SCAN gives rhombohedral yttrium monoaluminate (YAlO$_3$) (R3) a computed smallest direct gap of 4.676 eV.

DFT (PBEsol) predicts that SnGe3O8 (Cmmm) (-4.5% uniaxial strain along [001]) has a hole mass (harmonic mean over directions) of 1.438 m_e.

DFT (PBE) gives cubic cesium lead tribromide (Pm-3m) (+0.8% uniaxial strain along [111]) a mean electron effective mass of 0.23 electron masses.

RPBE gives L12 Au$_3$Ni (Pm-3m) a volume of 17 Å³ per atom.

PET-OMAD-S (machine-learned potential) predicts that hexagonal B$_3$V$_3$N$_8$ (P-6) has a shear modulus (Hill average) of 66.28 GPa, a Young's modulus (Hill average) of 180.0 GPa, an elastic constant C11 of 332.5 GPa, an elastic constant C12 of 177.0 GPa, an elastic constant C13 of 156.8 GPa and an elastic constant C33 of 272.4 GPa.

DFT (PBEsol) gives cubic Ag$_3$Mg (Pm-3m) (on the lattice of MgPd3) a density of states within about 0.2 eV of the Fermi level of 0.260 states/eV per atom and a mean Fermi velocity of 11.98 10⁵ m/s.

DFT-LDA predicts that Pb3Ta3C4Ge2 (P3m1) (on the lattice of Sn3Ta3C4Ge2) has a density of states within about 0.4 eV of the Fermi level of 0.432 states/eV per atom.

DFT (PBEsol) gives ZrSiC2 (R3m) a mean electron effective mass of 0.49 electron masses.

DFT (PBEsol) predicts that trigonal Zn$_5$HgSeTe$_5$ (P3m1) has a bulk modulus of 49 GPa.

PBE+D3(BJ) gives trigonal ZrSn$_4$Se$_{10}$ (P-3m1) (on the lattice of Sn4GeSe10) (remark: doubtful: the gap is so narrow that the bands may be inverted) a mean electron effective mass of 0.37 electron masses.

MACE-MPA-0 (machine-learned potential) predicts that monoclinic LuB$_3$O$_6$ (C2) has a volume of 13 Å³ per atom.

PBE0@PBE predicts that trigonal Ga$_2$AlIn$_3$N$_6$ (P31m) (-3% uniaxial strain along [0001]) has a computed smallest direct gap of 2.462 eV.

r2SCAN meta-GGA predicts that hexagonal nickel monoaluminide (NiAl) (P-6m2) has a density of states within about 0.2 eV of the Fermi level of 0.358 states/eV per atom and a mean Fermi velocity of 6.519 10⁵ m/s.

PET-OMat-S (machine-learned potential) gives PtFe5 (P4/mmm) a volume of 12 Å³ per atom.

WC predicts that orthorhombic W$_2$HfTaN$_4$ (Pmm2) (Pmm2 order with 22% unlike pairs) (remark: doubtful: it includes the strain energy of another functional's geometry) has an energy relative to the Pmm2 order with 44% unlike pairs of 48.96 meV/atom.

DFT (PBE) predicts that Ti3RuFe4C2 (P4/mbm) has a volume of 11 Å³ per atom.